lithium chloride (P6₃/mmc); r²SCAN0; E_f -2.10 eV/atom [experiment: LiCl (cubic, Fm-3m): formation enthalpy -408.8 kJ/mol (298 K)]
potassium metagallate (I4̄2d); HSE06 hybrid DFT; theoretical E_g (direct) 4.85 eV
SbTe (P3̄m1); vdW-DF-cx; mean atomic volume 31.6 A^3/atom
RbCr₂F₆ (C2/c); r²SCAN+U (remark: the magnetic order is undecided); net spin moment 0.00 μ_B/atom
B1 yttrium monobismuthide; the RPA on formation and cohesion (on PBEsol's orbitals); random-phase-approximation (RPA) formation energy -1.08 eV/atom; RPA atomization energy per atom 4.35 eV/atom [experiment: formation enthalpy -44 kcal/mol (NaCl type)]
TaRe3 (Pm-3m), no spin; r2SCAN meta-GGA; D_calc 19.77 g/cc; crystal binding energy relative to isolated atoms 7.57 eV/atom; DOS at the Fermi level 0.92 per eV per atom [experiment: TaRe3 (I-43m): density 19.3 g/cm³ (approximate)]
LiCu₂Ge (Fm3̄m); r²SCAN, quasi-harmonic to first order; α_V/3 at 300 K (r2SCAN) 23.3 ppm/K; mode-averaged Grüneisen parameter at 300 K calculated with the r²SCAN functional 2.27; r2SCAN thermal pressure coefficient at 300 K 6.89 MPa/K
diantimony trisulfide (Pbcm); a learned potential, which relaxed it where DFT didn't; average atomic volume at the MLIP-relaxed geometry 25.39 A^3/atom; ΔE_f (MLIP-only relaxation) -0.253 eV/atom; ML-potential energy above competing phases at the potential's own optimised structure 60 meV/atom
Rb₂PbO₃ (Cmc2₁); r²SCAN+rVV10; compression modulus 47 GPa
Ba2Ag3O4Br2 (I4/mmm); rev-vdW-DF2; net spin moment 0.00 μ_B/atom
MnRuAl (P4mm); r2SCAN meta-GGA; theoretical band gap 0.00 eV
Li3Ti2O5 (C2/m), no spin; r2SCAN meta-GGA; E_f -2.86 eV/atom